Computed values

- isolated system of one neutral ruthenium atom and one neutral silver atom, lowest-energy state found, with respect to the isolated atoms: scalar-relativistic Hartree-Fock (remark: not checked against measurements) interatomic potential at 1.4 Å 40.36 eV, interatomic potential at 1.5 Å 27.86 eV, interatomic potential at 1.6 Å 19.39 eV, interatomic potential at 1.8 Å 8.894 eV, interatomic potential at 2 Å 3.776 eV, interatomic potential at 2.2 Å 1.370 eV
- isolated system of one neutral sodium atom and one neutral argon atom, lowest-energy state found, with respect to the isolated atoms: scalar-relativistic LDA (remark: not checked against measurements) interatomic potential at 2.6 Å 0.114 eV, interatomic potential at 2.8 Å 0.045 eV, interatomic potential at 3 Å 0.009 eV, interatomic potential at 3.25 Å -0.015 eV
- isolated system of one neutral strontium atom and one neutral tungsten atom, lowest-energy state found, with respect to the isolated atoms: scalar-relativistic ωB97M-V (remark: not checked against measurements) interatomic potential at 0.35 Å 9518.4 eV, interatomic potential at 0.4 Å 6532.0 eV, interatomic potential at 0.45 Å 4603.9 eV, interatomic potential at 0.5 Å 3273.3 eV, interatomic potential at 0.6 Å 1715.1 eV, interatomic potential at 0.7 Å 974.5 eV
- isolated system of one neutral titanium atom and one neutral cobalt atom, lowest-energy state found, with respect to the isolated atoms: scalar-relativistic Hartree-Fock (remark: not checked against measurements) interatomic potential at 0.2 Å 11000.0 eV, interatomic potential at 0.25 Å 6711.7 eV, interatomic potential at 0.3 Å 4294.5 eV, interatomic potential at 0.35 Å 2890.4 eV, interatomic potential at 0.4 Å 2041.0 eV, interatomic potential at 0.45 Å 1489.9 eV
- isolated system of one neutral titanium atom and one neutral rubidium atom, lowest-energy state found, with respect to the isolated atoms: scalar-relativistic CCSD(T) (remark: not checked against measurements; less sure, as one determinant describes the pair poorly) interatomic potential at 2.2 Å 1.785 eV, interatomic potential at 2.4 Å 0.993 eV, interatomic potential at 2.6 Å 0.535 eV, interatomic potential at 2.8 Å 0.250 eV
- isolated system of one neutral manganese atom and one neutral gold atom, lowest-energy state found, with respect to the isolated atoms: scalar-relativistic CCSD(T) (remark: not checked against measurements) interatomic potential at 0.3 Å 10837.2 eV, interatomic potential at 0.35 Å 7188.4 eV, interatomic potential at 0.9 Å 257.9 eV, interatomic potential at 1 Å 159.8 eV, interatomic potential at 1.1 Å 101.4 eV, interatomic potential at 1.2 Å 65.82 eV
- isolated neutral Al–Al diatomic system, lowest-energy state found, with respect to the isolated atoms: scalar-relativistic Hartree-Fock (remark: not checked against measurements) interatomic potential at 1.4 Å 14.04 eV, interatomic potential at 1.5 Å 10.11 eV, interatomic potential at 1.6 Å 7.036 eV, interatomic potential at 1.8 Å 2.924 eV, interatomic potential at 2 Å 0.772 eV, interatomic potential at 2.2 Å -0.176 eV
- an isolated pair of neutral Mg and Hg atoms, lowest electronic state found, relative to the separate atoms: scalar-relativistic MP2 (remark: not checked against measurements) interatomic potential at 1.2 Å 55.07 eV, interatomic potential at 1.3 Å 37.00 eV, interatomic potential at 1.4 Å 25.35 eV, interatomic potential at 1.5 Å 17.57 eV, interatomic potential at 1.6 Å 12.29 eV, interatomic potential at 1.8 Å 6.120 eV
- isolated system of one neutral iron atom and one neutral silver atom, lowest-energy state found, with respect to the isolated atoms: scalar-relativistic CCSD(T) (remark: not checked against measurements) interatomic potential at 1.3 Å 35.29 eV, interatomic potential at 1.5 Å 14.79 eV, interatomic potential at 1.6 Å 9.228 eV, interatomic potential at 1.8 Å 3.232 eV
- isolated system of one neutral boron atom and one neutral technetium atom, lowest-energy state found, with respect to the isolated atoms: scalar-relativistic ωB97M-V (remark: not checked against measurements) interatomic potential at 1.5 Å -2.835 eV
- isolated system of one neutral technetium atom and one neutral platinum atom, lowest-energy state found, with respect to the isolated atoms: scalar-relativistic LDA (remark: not checked against measurements) interatomic potential at 0.4 Å 7613.2 eV, interatomic potential at 0.45 Å 5289.9 eV, interatomic potential at 0.5 Å 3751.3 eV, interatomic potential at 0.6 Å 2034.7 eV, interatomic potential at 0.7 Å 1171.8 eV, interatomic potential at 0.8 Å 684.7 eV
- isolated system of one neutral beryllium atom and one neutral lanthanum atom, lowest-energy state found, with respect to the isolated atoms: scalar-relativistic CCSD(T) (remark: not checked against measurements) interatomic potential at 1 Å 54.54 eV, interatomic potential at 1.1 Å 36.97 eV, interatomic potential at 1.2 Å 24.86 eV, interatomic potential at 1.3 Å 16.68 eV, interatomic potential at 1.4 Å 11.31 eV, interatomic potential at 1.5 Å 7.844 eV
- isolated system of one neutral iron atom and one neutral palladium atom, lowest-energy state found, with respect to the isolated atoms: scalar-relativistic ωB97M-V (remark: not checked against measurements) interatomic potential at 1.3 Å 29.15 eV, interatomic potential at 1.4 Å 18.37 eV, interatomic potential at 1.5 Å 11.07 eV, interatomic potential at 1.6 Å 6.174 eV, interatomic potential at 1.8 Å 1.066 eV, interatomic potential at 2 Å -0.848 eV
- isolated neutral Ne–Ne diatomic system, lowest-energy state found, with respect to the isolated atoms: scalar-relativistic CCSD(T) (remark: the same calculation in r2SCAN missed its lab check on noble gases' repulsion below 80 eV) interatomic potential at 0.1 Å 7647.9 eV, interatomic potential at 0.125 Å 5366.2 eV, interatomic potential at 0.15 Å 3960.3 eV, interatomic potential at 0.2 Å 2396.2 eV, interatomic potential at 0.25 Å 1570.8 eV, interatomic potential at 0.3 Å 1062.1 eV
- isolated system of one neutral nickel atom and one neutral niobium atom, lowest-energy state found, with respect to the isolated atoms: scalar-relativistic r2SCAN (remark: not checked against measurements) interatomic potential at 2 Å -2.259 eV
- an isolated pair of neutral Al and Re atoms, lowest electronic state found, relative to the separate atoms: scalar-relativistic r2SCAN (remark: not checked against measurements; lacks spin-orbit coupling, which matters here) interatomic potential at 0.9 Å 178.0 eV, interatomic potential at 1 Å 113.4 eV, interatomic potential at 1.1 Å 72.63 eV, interatomic potential at 1.2 Å 46.63 eV, interatomic potential at 1.3 Å 30.38 eV, interatomic potential at 1.4 Å 19.48 eV
- isolated system of one neutral manganese atom and one neutral molybdenum atom, lowest-energy state found, with respect to the isolated atoms: scalar-relativistic MP2 (remark: not checked against measurements) interatomic potential at 0.3 Å 7013.9 eV, interatomic potential at 0.35 Å 4675.4 eV, interatomic potential at 0.4 Å 3256.7 eV, interatomic potential at 0.45 Å 2335.0 eV, interatomic potential at 0.5 Å 1707.8 eV, interatomic potential at 0.6 Å 962.5 eV
- an isolated pair of neutral Zn and Xe atoms, lowest electronic state found, relative to the separate atoms: scalar-relativistic CCSD(T) (remark: not checked against measurements) interatomic potential at 2.8 Å 0.608 eV, interatomic potential at 3 Å 0.354 eV, interatomic potential at 3.25 Å 0.169 eV, interatomic potential at 3.5 Å 0.071 eV, interatomic potential at 3.75 Å 0.021 eV
- isolated system of one neutral vanadium atom and one neutral iridium atom, lowest-energy state found, with respect to the isolated atoms: scalar-relativistic MP2 (remark: not checked against measurements) interatomic potential at 0.35 Å 6574.9 eV, interatomic potential at 0.4 Å 4478.2 eV, interatomic potential at 0.45 Å 3132.7 eV, interatomic potential at 0.5 Å 2252.3 eV, interatomic potential at 0.6 Å 1232.8 eV, interatomic potential at 0.7 Å 685.7 eV
- an isolated pair of neutral Cs and Re atoms, lowest electronic state found, relative to the separate atoms: scalar-relativistic PBE0 (remark: not checked against measurements; lacks spin-orbit coupling, which matters here) interatomic potential at 1.2 Å 139.2 eV, interatomic potential at 1.3 Å 91.80 eV, interatomic potential at 1.4 Å 60.74 eV, interatomic potential at 1.5 Å 40.43 eV, interatomic potential at 1.6 Å 26.72 eV, interatomic potential at 1.8 Å 11.22 eV
- isolated system of one neutral aluminum atom and one neutral iodine atom, lowest-energy state found, with respect to the isolated atoms: scalar-relativistic CCSD(T) (remark: not checked against measurements) interatomic potential at 0.25 Å 7380.5 eV, interatomic potential at 0.3 Å 4923.9 eV, interatomic potential at 0.35 Å 3419.8 eV, interatomic potential at 0.4 Å 2414.9 eV, interatomic potential at 0.45 Å 1749.7 eV, interatomic potential at 0.6 Å 773.9 eV
- an isolated pair of neutral O and Pt atoms, lowest electronic state found, relative to the separate atoms: scalar-relativistic CCSD(T) (remark: not checked against measurements; lacks spin-orbit coupling, which matters here) interatomic potential at 1.4 Å 0.298 eV, interatomic potential at 1.5 Å -2.405 eV
- isolated system of one neutral neon atom and one neutral mercury atom, lowest-energy state found, with respect to the isolated atoms: scalar-relativistic MP2 (remark: not checked against measurements) interatomic potential at 0.6 Å 684.7 eV, interatomic potential at 0.7 Å 403.9 eV, interatomic potential at 0.8 Å 248.5 eV, interatomic potential at 0.9 Å 157.7 eV, interatomic potential at 1 Å 102.6 eV, interatomic potential at 1.1 Å 67.45 eV
- isolated system of one neutral lithium atom and one neutral manganese atom, lowest-energy state found, with respect to the isolated atoms: scalar-relativistic CCSD(T) (remark: not checked against measurements) interatomic potential at 0.3 Å 704.3 eV, interatomic potential at 0.35 Å 478.1 eV, interatomic potential at 0.4 Å 336.6 eV, interatomic potential at 0.45 Å 245.0 eV, interatomic potential at 0.5 Å 183.6 eV, interatomic potential at 0.6 Å 109.2 eV
- isolated system of one neutral platinum atom and one neutral bismuth atom, lowest-energy state found, with respect to the isolated atoms: scalar-relativistic Hartree-Fock (remark: not checked against measurements; lacks spin-orbit coupling, which matters here) interatomic potential at 2 Å 4.343 eV, interatomic potential at 2.2 Å 1.184 eV, interatomic potential at 2.4 Å -0.213 eV
- isolated system of one neutral xenon atom and one neutral osmium atom, lowest-energy state found, with respect to the isolated atoms: scalar-relativistic LDA (remark: not checked against measurements) interatomic potential at 0.4 Å 8688.1 eV, interatomic potential at 0.45 Å 6029.9 eV, interatomic potential at 0.5 Å 4335.6 eV, interatomic potential at 0.6 Å 2406.8 eV, interatomic potential at 0.7 Å 1386.8 eV, interatomic potential at 0.8 Å 822.8 eV
- isolated system of one neutral cadmium atom and one neutral indium atom, lowest-energy state found, with respect to the isolated atoms: scalar-relativistic MP2 (remark: not checked against measurements) interatomic potential at 1.6 Å 21.06 eV, interatomic potential at 1.8 Å 9.022 eV, interatomic potential at 2 Å 3.730 eV, interatomic potential at 2.2 Å 1.379 eV, interatomic potential at 2.4 Å 0.344 eV, interatomic potential at 2.6 Å -0.056 eV
- isolated system of one neutral argon atom and one neutral antimony atom, lowest-energy state found, with respect to the isolated atoms: scalar-relativistic r2SCAN (remark: not checked against measurements) interatomic potential at 0.25 Å 9557.9 eV, interatomic potential at 0.3 Å 6367.7 eV, interatomic potential at 0.35 Å 4303.0 eV, interatomic potential at 0.4 Å 3024.3 eV, interatomic potential at 0.45 Å 2199.9 eV, interatomic potential at 0.5 Å 1648.8 eV
- isolated system of one neutral scandium atom and one neutral tin atom, lowest-energy state found, with respect to the isolated atoms: scalar-relativistic CCSD(T) (remark: not checked against measurements) interatomic potential at 0.3 Å 7038.5 eV, interatomic potential at 0.35 Å 4743.4 eV, interatomic potential at 0.4 Å 3328.8 eV, interatomic potential at 0.45 Å 2414.7 eV, interatomic potential at 0.5 Å 1803.8 eV, interatomic potential at 0.6 Å 1031.5 eV
- isolated system of one neutral nickel atom and one neutral technetium atom, lowest-energy state found, with respect to the isolated atoms: scalar-relativistic ωB97M-V (remark: not checked against measurements) interatomic potential at 1.3 Å 23.51 eV, interatomic potential at 1.4 Å 13.92 eV, interatomic potential at 1.5 Å 7.973 eV, interatomic potential at 1.6 Å 4.334 eV, interatomic potential at 1.8 Å 0.234 eV, interatomic potential at 2 Å -1.083 eV
- isolated system of one neutral palladium atom and one neutral cesium atom, lowest-energy state found, with respect to the isolated atoms: scalar-relativistic r2SCAN (remark: not checked against measurements) interatomic potential at 0.35 Å 9258.5 eV, interatomic potential at 0.4 Å 6431.1 eV, interatomic potential at 0.45 Å 4656.0 eV, interatomic potential at 0.5 Å 3450.6 eV, interatomic potential at 0.6 Å 1949.9 eV, interatomic potential at 0.7 Å 1131.9 eV
- isolated system of one neutral zirconium atom and one neutral ruthenium atom, lowest-energy state found, with respect to the isolated atoms: scalar-relativistic r2SCAN (remark: not checked against measurements) interatomic potential at 0.3 Å 10507.7 eV, interatomic potential at 0.35 Å 7142.6 eV, interatomic potential at 0.4 Å 5068.7 eV, interatomic potential at 0.45 Å 3554.2 eV, interatomic potential at 0.5 Å 2558.4 eV, interatomic potential at 0.6 Å 1438.3 eV